compound	symmetry	system	theory	remark	result
KFe2Sb2	I4/mmm, no. 139	-	WC	doubtful: it includes the strain energy of another functional's geometry	formation energy -0.06 eV per atom
MgCdZn3Te5	R3m, no. 160	-	PET-OMat-S (machine-learned potential)	-	bulk modulus 39 GPa
Cu2PbSnS5	P3m1, no. 156	at 1 gigapascals	rSCAN	-	density of states within about 0.2 eV of the Fermi level 0.661 states/eV per atom
ZnTe (zinc telluride)	F-43m, no. 216	-0.5% (001) biaxial strain	PET-OMat-S (machine-learned potential)	-	energy relative to the unstrained cell 0.247 meV/atom; mean in-plane stress, positive in tension -0.262 GPa
VMnP	P4/nmm, no. 129	+1% (110) biaxial strain	DFT-PBEsol	-	calculated band gap 0.00 eV
Pt3Ni3Ge2Si	Pm, no. 6	-4.5% (001) biaxial strain	DFT-PBEsol	-	density of states within about 0.2 eV of the Fermi level 0.256 states/eV per atom; energy relative to the unstrained cell 42.21 meV/atom; mean in-plane stress, positive in tension -11.88 GPa
TiSSe	-	nanosheet, in-plane uniaxial ε = +2.4%, ⊥ shortest lattice translation, other dimensions kept constant	DFT-PBEsol	-	mean distance to the nearest neighbour 2.441 Å; height between the outermost atoms 3.115 Å; shortest distance from Ti to its first shell of neighbours 2.385 Å; longest distance from Ti to its first shell of neighbours 2.558 Å
ordered ZnS0.6Se0.4	R3m, no. 160	-1% strain applied along the [1-100] axis	DFT-PBEsol	-	calculated smallest direct gap 1.120 eV